Calculated properties

intermetallic Pt3In4 (Cmmm, #65); PET-OMAD-S (machine-learned potential); lowest optical phonon frequency at Γ (imaginary shown as negative): 46.61 1/cm
CuCdOS (P4/nmm, #129); MACE-MPA-0 (machine-learned potential); bulk elastic modulus: 53 GPa
cesium scandium manganese chloride CsScMnCl6 (P312, #149); r2SCAN; magnetic moment per atom: 0.56 Bohr magnetons per atom
cesium rubidium potassium sulfide CsRb2KS2 (P-4m2, #115), uniaxial [100] strain of +2.4%; rev-vdW-DF2; volume: 39.0 A^3/atom